Q: What does r2SCAN meta-GGA give for a Si dangling bond (backed by three Si, a centre of the Pb family) near the interface of SiO2 on Si(110) (located in Si, interface 2 at a distance of 0.9 Å) (remark: one site in one model; shallow levels aren't counted)?
A: The stable charge across the gap of Si is 0.00 e.